compound	space group	case	functional	E_f [eV]
ordered Sn0.5Ge0.5O	P4/nmm, #129	point defect O_i⁰, vs. pure elements, 32 atoms/cell	DFT-LDA	-2.6